DFT results

1. barium disulfide [Cmcm], (0 0 1) face, 12.0 Å film: DFT-PBEsol mean distance to the nearest neighbour 2.452 Å, distance between the film's outermost nuclei 9.010 Å, shortest distance between two atoms 2.126 Å